Calculated properties

When the ligand transfer F* + AlH(CH3)2 → H* + AlF(CH3)2, which hands H to a top Hf atom (originally bonded to 6 F) on (100) HfF₄ surface (cell area 1.52 nm²) is calculated with r²SCAN+rVV10 (remark: this method missed its lab check on barriers; a higher saddle may lie on the way; a lower path may exist), the activation barrier (from the adsorbed state) is 0.60 eV, the transition-state energy (relative to the separated reactants) is -1.33 eV, the reverse barrier (from the adsorbed products) is 0.32 eV and the overall barrier (largest rise from any state to a later one, desorption included) is 2.38 eV.

We ran rev-vdW-DF2//r²SCAN+rVV10 on the reaction Ga-O-H* + Zr(NMe2)4 → Ga-O-Zr(NMe2)3* + HNMe2 (next cycle's ligand exchange; following O-H* + GaMe3 → O-GaMe2* + CH4 and then O-GaMe2* + H2O → O-GaMe(OH)* + CH4 and then O-GaMe(OH)* + H2O → O-Ga(OH)2* + CH4; the grafted Ga is bonded to one O and one OH of the surface) on (101)-oriented alpha-cristobalite SiO₂ with a silanol number of 4.9 OH/nm2 (all single silanols) (simulation cell of area 1.63 nm²) (remark: r2SCAN+rVV10 missed its lab check on barriers; a lower path may exist; other bonds change too; the starting surface has a lower form) and found that its activation barrier (from the adsorbed state) is 0.57 eV, its transition-state energy (relative to the separated reactants) is -1.65 eV, its reverse barrier (from the adsorbed products) is 1.29 eV and its overall barrier (largest rise from any state to a later one, desorption included) is 1.71 eV.

We ran r²SCAN+rVV10 on the ligand transfer F* + TiCl4 → Cl* + TiFCl3, which hands Cl to a top Al atom (originally bonded to 3 O and 3 F; already with 1 Cl in place of as many F) on fluorinated α-Al2O3(0001), with 15.3 F per nm² (1.37 nm² cell) (remark: this method missed its lab check on barriers; a higher saddle may lie on the way; a surface atom is also pulled from its site) and found that its activation barrier (from the adsorbed state) is 2.18 eV, its transition-state energy (relative to the separated reactants) is 1.81 eV and its reverse barrier (from the adsorbed products) is 0.19 eV.

We ran RPBE//r²SCAN+rVV10 on the reaction Ti(OiPr)4 → Ti(OiPr)3* + OiPr* (dissociative adsorption) on bare Ge(100), with buckled dimers (p(2×2)) (surface supercell of 1.28 nm²) (remark: r2SCAN+rVV10 missed its lab check on barriers; a lower path may exist; crowded by its periodic images) and found that its activation barrier (from the adsorbed state) is 0.21 eV, its transition-state energy (relative to the separated reactants) is 0.62 eV, its reverse barrier is 0.27 eV and its overall barrier (largest rise from any state to a later one) is 0.62 eV.

We ran ωB97M-V//r²SCAN+rVV10 on the ligand transfer F* + SiH2Cl2 → Cl* + SiH2FCl, which hands Cl to a top Zn atom (originally bonded to 4 F and 1 O) on fluorinated wurtzite ZnO(10-10), with 11.9 F per nm² (1.34 nm² cell) (remark: r2SCAN+rVV10 missed its lab check on barriers; the surface is metastable, as it has a lower form) and found that its activation barrier (from the adsorbed state) is 0.48 eV, its transition-state energy (relative to the separated reactants) is -0.06 eV, its reverse barrier (from the adsorbed products) is 1.52 eV and its overall barrier (largest rise from any state to a later one, desorption included) is 0.61 eV.

When the etch step (*Si)2(*SiH)SnH + H2O2(g) → (*Si)(*SiH)SnH(OH) + *Si(OH) (H2O2 breaking the Sn-Si back bond; Sn in place of the reacting Si atom) on H-terminated Si(100)-(2×1) (one H per dimer atom) (in-plane cell area of 1.18 nm²) is calculated with rev-vdW-DF2//r²SCAN+rVV10 (remark: r2SCAN+rVV10 missed its lab check on barriers; a lower path may exist; its electronic state is in doubt; the saddle may be that of another motion), the activation barrier (from the adsorbed state) is 0.80 eV, the transition-state energy (relative to the separated reactants) is 0.51 eV, the reverse barrier is 4.21 eV and the overall barrier (largest rise from any state to a later one) is 0.80 eV.

We ran RPBE//r²SCAN+rVV10 on the reaction PHC(CH3)3* → PH* + H* + CH2C(CH3)2(g) (β-hydride elimination; the group's β H atom goes to a surface As atom that is bonded to its site) at two bonded surface atoms (Al-PHC(CH3)3 and As-H) on otherwise clean (110)-oriented AlAs surface (surface supercell of 1.36 nm²) (remark: not checked against measurements; a lower path may exist) and found that its activation barrier is 3.00 eV and its reverse barrier (from the adsorbed products) is 0.55 eV.

We ran RPBE//r²SCAN+rVV10 on the etch step (*Si)GeCl3 → *SiCl + GeCl2(g) (GeCl2 leaving; once the site has reacted with 2 Cl2) on chlorine-passivated Si₀.₅Ge₀.₅(100)-2×1 surface with a single Cl bonded to every dimer atom (at the Ge that starts bonded to Cl at 2.18, Cl at 2.18, Cl at 2.20, Cl at 2.77 and Si at 2.53 Å, whose 2.18 Å bond breaks, whose 2.53 Å bond breaks, 1.22 nm² cell) (remark: r2SCAN+rVV10 missed its lab check on barriers; a lower path may exist; includes the strain of a crowded layer; one random arrangement of the alloy) and found that its activation barrier is 0.30 eV.

We ran rev-vdW-DF2//r²SCAN+rVV10 on the reaction OMe* + H* → MeOH (ligand's removal by adsorbed hydrogen; following MeOH → OMe* + H*) on clean (111) surface of Al (surface supercell of 1.10 nm²) (remark: not checked against measurements) and found that its activation barrier is 1.07 eV and its reverse barrier (from the adsorbed products) is 0.58 eV.

We ran ωB97M-V//r²SCAN+rVV10 with a CCSD(T) cluster correction on the reaction N-H* + N-Si(SiCl3)Cl2* → (N)2Si(SiCl3)Cl* + HCl (later ligand exchange; following N-H* + Si2Cl6 → N-Si(SiCl3)Cl2* + HCl; the grafted Si is bonded to one NH of the surface; SiCl3 = trichlorosilyl) on β-phase Si₃N₄(0001) with surface group densities of 6.0 nm⁻² (NH₂) and 6.0 nm⁻² (NH) (surface supercell of 1.50 nm²) (remark: r2SCAN+rVV10 missed its lab check on barriers; may be largely strain; the saddle may be that of another motion) and found that its activation barrier (largest rise from a minimum to a saddle) is 1.56 eV.

We ran HSE06-D3(BJ)//r²SCAN+rVV10 on the reaction O-H* + VOCl3 → O-VOCl2* + HCl (first ligand exchange) on hydroxylated monoclinic HfO₂(1̄11) with 2.3 terminal and 2.3 bridging OH/nm² (surface supercell of 1.31 nm²) (remark: r2SCAN+rVV10 missed its lab check on barriers; a lower path may exist; the products lie above the transition state; the saddle covers only part of the step; the saddle may be that of another motion) and found that its activation barrier (from the start of the path) is 0.10 eV and its transition-state energy (relative to the separated reactants) is -1.37 eV.

When the reaction Cl* + H* → HCl(g) (recombinative desorption) at two top atoms that face each other across a trough (In-Cl and N-H) on otherwise clean (101̄0)-oriented InN surface (surface supercell of 1.61 nm²) is calculated with r²SCAN+rVV10 (remark: this method missed its lab check on barriers; no saddle was found), the activation barrier is 3.14 eV.

When the ligand transfer F* + SiCl3(CH3) → Cl* + SiFCl2(CH3), which hands Cl to a top Zr atom (originally bonded to 6 F) on β-phase ZrF₄(100) (cell area 1.54 nm²) is calculated with ωB97M-V//r²SCAN+rVV10 (remark: r2SCAN+rVV10 missed its lab check on barriers), the activation barrier (from the adsorbed state) is 0.90 eV, the transition-state energy (relative to the separated reactants) is 0.17 eV, the reverse barrier (from the adsorbed products) is 0.97 eV and the overall barrier (largest rise from any state to a later one, desorption included) is 0.90 eV.

When the ligand transfer O* + Hacnac → O-H* + acnac* (acnac = 4-iminopent-2-en-2-olate), which hands acnac to a top Sn atom (originally bonded to 5 O) on clean (110) facet of rutile-structured SnO₂ (cell area 1.29 nm²) is calculated with rev-vdW-DF2//r²SCAN+rVV10 (remark: not checked against measurements; sensitive to the slab's thickness), the activation barrier (from the adsorbed state) is 0.24 eV, the transition-state energy (relative to the separated reactants) is -2.02 eV and the reverse barrier is 0.39 eV.

We ran RPBE//r²SCAN+rVV10 on the reaction PH2C(CH3)3(g) → PHC(CH3)3* + H* (dissociative adsorption; PHC(CH3)3 goes to the In atom and H to the P atom) at two bonded surface atoms (bare In and bare P) on InP (111)A (clean, 2x2 reconstruction) (surface supercell of 1.80 nm²) (remark: r2SCAN+rVV10 missed its lab check on barriers) and found that its activation barrier (from the adsorbed state) is 1.08 eV, its transition-state energy (relative to the separated reactants) is 1.00 eV and its reverse barrier is 0.98 eV.

When the reaction In(CH3)2* + H* → InCH3* + CH4(g) (elimination from an adsorbed fragment; the group's CH3 leaves with the other site's H) at two bonded surface atoms (Ga-H and N-In(CH3)2) on otherwise clean GaN(10-10) (1.32 nm² cell) is calculated with r²SCAN+rVV10 (remark: not checked against measurements; the surface rearranged as it relaxed), the activation barrier is 2.42 eV and the reverse barrier (from the adsorbed products) is 2.15 eV.

We ran rev-vdW-DF2//r²SCAN+rVV10 on the ligand transfer Cl* + Hacnac → acnac* + HCl (acnac = 4-iminopent-2-en-2-olate), which hands acnac to a top Cu atom (originally bonded to 3 Cl) on CuCl(110) (1.60 nm² cell) (remark: r2SCAN+rVV10 missed its lab check on barriers; no saddle was found; other bonds change too; the product has a lower form; the whole slab distorted, so it may not be the real surface) and found that its activation barrier (from the adsorbed state) is 2.28 eV.

We ran RPBE//r²SCAN+rVV10 on the etch step (*C)2(*CH)CH + HF(g) → (*C)(*CH)CHF + *CH (HF breaking the C-C back bond) on C(100)-(2×1):H diamond with one H per dimer C (in-plane cell area of 1.01 nm²) (remark: r2SCAN+rVV10 missed its lab check on barriers) and found that its activation barrier (from the adsorbed state) is 4.51 eV, its transition-state energy (relative to the separated reactants) is 4.57 eV, its reverse barrier is 0.70 eV and its overall barrier (largest rise from any state to a later one) is 4.57 eV.

When the ligand transfer F* + HBr → Br* + HF, which hands Br to a top Li atom (originally bonded to 5 F) on (100) LiF surface (cell area 1.18 nm²) is calculated with r²SCAN+rVV10 (remark: this method missed its lab check on barriers; a lower path may exist; the saddle may be that of another motion), the activation barrier (from the adsorbed state) is 0.78 eV, the transition-state energy (relative to the separated reactants) is 0.46 eV and the reverse barrier (from the adsorbed products) is 0.54 eV.

When the reaction O-H* + SiH(NMe2)3 → O-SiH(NMe2)2* + HNMe2 (first ligand exchange) on anatase TiO₂(001) surface hydroxylated with 4.7 singly coordinated (terminal) OH per nm² (surface supercell of 1.28 nm²) is calculated with HSE06-D3(BJ)//r²SCAN+rVV10 (remark: r2SCAN+rVV10 missed its lab check on barriers; a barrierless path may exist; a higher saddle may lie on the way; a lower path may exist; the saddle covers only a later part of the step), the activation barrier (from the start of the path) is 0.41 eV and the transition-state energy (relative to the separated reactants) is -0.78 eV.

When the reaction AsH2C(CH3)3(g) + CH3* → AsHC(CH3)3* + CH4(g) (exchange with a surface group; the molecule's H atom bonds to the surface group's C atom, and the rest of the molecule stays on the surface) at a surface Ga atom on GaAs(111)A-2×2, otherwise clean (As-H at a neighbouring site, 1.66 nm² periodic surface cell) is calculated with r²SCAN+rVV10 (remark: not checked against measurements), the activation barrier (from the adsorbed state) is 1.11 eV, the transition-state energy (relative to the separated reactants) is 0.20 eV and the reverse barrier (from the adsorbed products) is 1.41 eV.

When the reaction CH3* → CH2* + H* (decomposition of an adsorbed fragment; the group's H moves to a surface P atom that is three or more bonds from its site, and its C atom bonds to a surface Ga atom that is two bonds from its site) at two bonded surface atoms (Ga-CH3 and P-H) on otherwise clean GaP(110) (1.25 nm² cell) is calculated with rev-vdW-DF2//r²SCAN+rVV10 (remark: r2SCAN+rVV10 missed its lab check on barriers), the activation barrier is 2.80 eV and the reverse barrier is 0.79 eV.

When the etch step *Ru + *Br → RuBr(g) (the Ru is an adatom, and takes Br from the terrace) on (110) RuAl with 1.0 Br nm⁻² on its terrace (cell area 1.00 nm²) is calculated with RPBE//r²SCAN+rVV10 (remark: not checked against measurements; its electronic state is in doubt; r2SCAN+rVV10's magnetism here may be an artefact), the activation barrier is 0.18 eV and the reverse barrier (from the adsorbed products) is 0.55 eV.

When the reaction Ti-O + H2 → Ti-H + H-O of one molecule with one Ti-O bond in SrTiO₃ with an amorphous structure (for cleavage of one typical 1.99 Å bond between the Ti under attack (bound to 5 O) and the departing O (bound to 2 Ti and 2 Sr, at 86°, 97° and 101° to that bond)) is calculated with rev-vdW-DF2 on r²SCAN+rVV10 geometries (remark: barely checked against measurements; a learned potential made the glass; other bonds change too; probably about 0.2 eV too low, to judge by coupled cluster on molecules; the search is unsure in glasses with a metal; reducing the cations instead may be far more favourable; includes the molecule's move from another atom, where it may react more easily), the activation barrier (from the molecule's lowest state beside the bond) is 1.24 eV.